Calculated properties

| crystal | symmetry | case | method | remark | result |
|---|---|---|---|---|---|
| Si(001) with an overlayer of SiO2 (model 2) | - | Si atom (bonded to 4 O at 1.61 to 1.63 Å; 4.9 Å into the amorphous SiO2 from the interface) in a stack | PBEsol ΔSCF on HSE06 geometries | atoms' shifts narrowly missed their lab check; one small model of the interface; the frozen core made Si's shifts 12% too large in test molecules; includes this model's interface dipole | ΔEB(Si 2p) referenced to the average line position inside the silicon 3.97 eV; initial-state (IS) term of the Si 2p core-level shift (CLS) with the mean line inside the Si taken as zero 1.64 eV; ΔBE(Si 2p) from final-state screening (vs. silicon interior average) 2.33 eV |
| diamond cubic silicon | Fd-3m, #227 | Te_Si-In_Si pair, charge +1, atom: Si with 3 Si at 2.34 to 2.35 Å and 1 Te at 2.59 Å, 2.6 Å from the defect | HSE06 ΔSCF on r2SCAN geometries | such values missed their lab check; one k-point can split like atoms by about 0.3 eV; the frozen core may make Si's shifts 10 to 20% too large | binding-energy shift of the Si 2p photoemission peak from its position in the defect-free material 1.02 eV |
| 4H-SiC with a nitrided SiO2 dielectric on its polar faces | - | Si atom (bonded to 4 O at 1.59 to 1.65 Å; 3.4 Å from the defect's centre; 2.3 Å into the amorphous SiO2 from the interface at the C face (000-1) of 4H-SiC) at interstitial O (charge +1; spin moment 1 μB; 0.8 Å into the 4H-SiC from the interface at the C face (000-1) of 4H-SiC) in a stack | HSE06 ΔSCF | atoms' shifts narrowly missed their lab check; one small model of the interface; the mean of any spin-split line; a lower structure may be missing; the frozen core made Si's shifts 12% too large in test molecules; includes this model's interface dipole | Si 2p core-level shift relative to the mean binding energy inside defect-free 4H-SiC 3.14 eV |
| SiO2 on Si3N4 (model 2) | - | Si atom (bonded to 4 O at 1.60 to 1.64 Å; 5.1 Å into the amorphous SiO2 from the interface) in a stack | PBEsol ΔSCF on HSE06 geometries | atoms' shifts narrowly missed their lab check; one small model of the interface; the frozen core made Si's shifts 12% too large in test molecules; includes this model's interface dipole | Si 2p BE shift (reference: mean peak position inside the amorphous Si3N4 film) 1.64 eV; initial-state Si 2p core-level shift with respect to the average line position inside the a-Si3N4 0.67 eV; final-state contribution to the Si 2p core-level shift relative to the mean line inside the amorphous Si3N4 0.97 eV |